{"compound": "ZrSi2C3", "space_group": "Pmm2", "method": "LAK", "mean electron mass [m_e]": 0.39}
{"compound": "ScAlCO", "space_group": "P63mc", "system": "+0.8% uniaxial strain along [1-100]", "method": "HSE06", "theoretical band gap [eV]": 2.15}
{"compound": "Mg2GeSe4", "space_group": "Fd-3m", "method": "SevenNet-0+D3(BJ) (machine-learned potential)", "bulk modulus [GPa]": 65}
{"compound": "lanthanum aluminum silicide LaAl2Si2", "space_group": "P-3m1", "system": "under biaxial strain of +2% in the (0001) plane", "method": "PET-MAD-S 1.6 (machine-learned potential)", "volume [Å³/atom]": 22.4}
{"compound": "magnesium nickel oxide Mg5NiO6", "space_group": "C2/m", "method": "PBEsol", "remark": "doubtful", "hole mass (harmonic mean over directions) [m_e]": 1.628}
{"compound": "In2At3", "space_group": "I41/amd", "method": "r2SCAN", "energy of formation [eV/atom]": -0.55}
{"compound": "SrGa2B2N", "space_group": "I4/mmm", "system": "at 5 GPa", "method": "r2SCAN", "volume [Å³/atom]": 12.9}
{"compound": "Al4In3P4As3", "space_group": "R3m", "method": "r2SCAN", "energy of formation [eV/atom]": -0.53}
{"compound": "Pd-Al-In compound Pd9AlIn2", "space_group": "Immm", "system": "biaxially strained by +2.4% in the (001) plane, cell otherwise fixed", "method": "HSEsol", "density of states within about 0.4 eV of the Fermi level [states/eV per atom]": 0.291, "energy relative to the unstrained cell [meV/atom]": 19.31, "mean in-plane stress, positive in tension [GPa]": 7.920}
{"compound": "ordered Sn0.0625Ge0.75Si0.1875", "space_group": "P3m1", "method": "HISS", "volume [Å³/atom]": 22.6}
{"compound": "ordered Sn0.5Ge0.5Se2", "space_group": "Cmmm", "method": "r2SCAN", "volume [Å³/atom]": 25.8}
{"compound": "Pd-Au compound Pd3Au", "space_group": "I4/mmm", "system": "P = 8 GPa", "method": "HSE06", "volume [Å³/atom]": 14.9}